{"formula": "SiO₂ on (001)-oriented Si with 1.5% compressive biaxial strain applied", "case": "O atom (bonded to 2 Si at 1.60 to 1.71 Å with an angle of 140°; 3.0 Å from the defect's centre; 1.8 Å into the amorphous SiO2 from the interface) at interstitial O (charge -1; spin moment 1 μB; 4.1 Å into the amorphous SiO2 from the interface) in a stack", "xc": "PBEsol ΔSCF on HSE06 geometries", "remark": "atoms' shifts narrowly missed their lab check; one small model of the interface; includes a wider rearrangement of the stack; atoms move off their sites; a lower structure may be missing", "final-state relaxation contribution to the O 1s BE shift vs. the same atom with no defect [eV]": -0.85}